Simulation summary

Calculations on Nb₅Ti₅P₆ [Amm2, orthorhombic] with r2SCAN yield an energy width ΔE of the hyperbolic window of 0.00 eV and an interband ε_2 averaged over 800–2500 nm of 49. Calculations on Fr3MnBr5 [I4/mcm] with r2SCAN+U+rVV10 yield a magnetic moment per atom of 0.6 μB/atom. With r2SCAN+U, we obtain for VSrSiO₅ [C2/c, monoclinic] an effective hole mass along a direction tilted 7° from the normal to the b–c plane of 2.2 m_0, a hole effective mass along the b axis of 13 m_0 and a valence-band hole effective mass at an angle of 7° to c of 18 m_0. Calculations on RuAsTe [P2₁/c, monoclinic] with r2SCAN shifted to the HSE06 gap yield a long-wavelength limit of the optical refractive index n_∞ of 4.31, an optical dielectric constant of 18.6, a refractive index n (λ = 589 nm) of 5.09, a Δn (long-wavelength limit) of 0.166, a birefringence Δn at 589 nm of 0.585 and a lowest photon energy with direct absorption coefficient α_dir ≥ 1 μm⁻¹ of 1.38 eV. With r2SCAN, we obtain for 119Sn Mössbauer spectroscopy of SnPbSr₂Li₄ [Pmm2, orthorhombic] a Sn Mössbauer isomer shift with respect to CaSnO₃ or SnO₂ of 1.77 mm/s, a nuclear quadrupole splitting of Sn of -0.63 mm/s, a zz component of the Sn electric-field-gradient tensor in its principal axis system of 7.61 ×10²¹ V/m² and a Sn-site field-gradient asymmetry parameter of 0.04. With r2SCAN+U, we obtain for PuNa₂RbF₆ [R3, rhombohedral] a depth of the other spin channel's band edge below the valence band maximum of 4.03 eV and a CBM offset between the two spin channels of 0.82 eV. With r2SCAN+rVV10, we obtain for La₂SrP [R3̄m, rhombohedral] a Drude plasma energy ħΩ_p of 1.86 eV, a root-mean-square Fermi velocity of 2.06 ×10⁵ m/s, a figure of merit ρ_0λ of 31.7 ×10⁻¹⁶ Ω m², a plasma frequency along the direction where it is lowest of 1.16 eV, a maximum plasma frequency of 2.13 eV and a best-axis ρλ of 25.2 ×10⁻¹⁶ Ω m². With r2SCAN, we obtain for Ga₂CuZr₆ [P6̄2m, hexagonal] a Zr 4d PDOS per atom integrated over occupied states of 3.0, a band center ε_4d − E_F of occupied Zr states of -1.38 eV, a Cu 3d PDOS per atom integrated over occupied states of 9.5, a band center ε_3d − E_F of occupied Cu states of -3.91 eV, a Ga 4s PDOS per atom integrated over occupied states of 1.2 and a band center ε_4s − E_F of occupied Ga states of -6.38 eV. Calculations on ZnAuCu₄ [P6/mmm, hexagonal] with r2SCAN yield an electronic density of states N(E_F) with SO coupling of 0.28 per eV per atom. With r2SCAN, we obtain for PdTi₃C [Imma, orthorhombic] a Drude plasma energy ħΩ_p of 2.72 eV, a root-mean-square Fermi velocity of 3.10 ×10⁵ m/s, a figure of merit ρ_0λ of 22.3 ×10⁻¹⁶ Ω m², a plasma frequency along the direction where it is lowest of 2.48 eV, a maximum plasma frequency of 2.84 eV and a best-axis ρλ of 20.3 ×10⁻¹⁶ Ω m². Calculations on Ra2LaNbO6 [C2/m] with r2SCAN yield a VB1–VB2 splitting of 0.01 eV. With r2SCAN, we obtain for ZnNiLa₂C [P4/mmm, tetragonal] a zz component of the La electric-field-gradient tensor in its principal axis system of -28.5 ×10²¹ V/m², a La-site field-gradient asymmetry parameter of 0.12, an absolute value of the nuclear quadrupole coupling constant of lanthanum of 142 MHz, a highest La NQR frequency of 30.4 MHz, a zz component of the Ni electric-field-gradient tensor in its principal axis system of -5.75 ×10²¹ V/m² and a Ni-site field-gradient asymmetry parameter of 0.00. Calculations on Nb₂LiPo₄OCl₁₀ [P1, triclinic] with r2SCAN+rVV10 yield a volume per atom of 28 Å^3/atom. Calculations on Mn₂Hf₂Si₂C [C2/m, monoclinic] with r2SCAN yield a formation energy per atom of -0.6 eV/atom. Calculations on In₂KF₇ [Immm, orthorhombic] with r2SCAN yield a computed band-gap energy of 4.8 eV. With r2SCAN+rVV10, we obtain for InMnYSe₃ [P2₁/m, monoclinic] a largest sphere-integrated spin magnetic moment of 4.11 μB.